First-principles data

crystal & space group & system & theory & remark & result & experiment \\
\hline
Ga7AlAs8 & F-43m & Re on Al's site, an ordered alloy & DD-RSH-CAM & spin-orbit coupling matters here, and is left out; less sure for a partly filled d or f shell; a charge may not be stable & acceptor ionization energy (−/0) 1.60 eV; acceptor level (−/0) below Ec 0.10 eV & - \\
cubic ordered Mg₀.₁₂₅Zn₀.₈₇₅Se & F4̄3m & iridium substituting for zinc, ordered alloy, Wyckoff position 4b, coordinated by 4 Se at an average distance of 2.47 Å & DD-RSH-CAM & spin-orbit coupling matters here, and is left out; less sure for a partly filled d or f shell & double donor level (+/2+) above Ev 0.35 eV; double donor level (+/2+) below Ec 2.85 eV; donor level (0/+) above Ev 0.81 eV; donor ionization energy (0/+) 2.39 eV; acceptor ionization energy (−/0) 2.72 eV; acceptor level (−/0) below Ec 0.48 eV & - \\
PbZrO3 & Pbam & Er on Pb's site, on the 4h site with 8 O neighbours at a mean 2.73 Å & r²SCAN with HSE06 band edges & the host's gap is unsure; the carriers probably lie mostly on the host's atoms; the carriers may be the host's own; this method missed its lab check; 4f levels left out & transition level (−/+) above Ev 3.52 eV; transition level (−/+) below Ec 0.33 eV & - \\
β-silicon carbide & - & boron substituting for carbon, μ_tot(q = 0) = 1 μB, μ_tot(q = -1) = 0 μB & HISS & this method missed its lab check & acceptor ionization energy (−/0) 0.90 eV; acceptor level (−/0) below Ec 1.85 eV & SiC (3C, F-43m): defect level above the valence band = 0.3 eV (for B, acceptor, shallow level), defect level above the valence band = 0.735 eV (for B, 300 K, acceptor) \\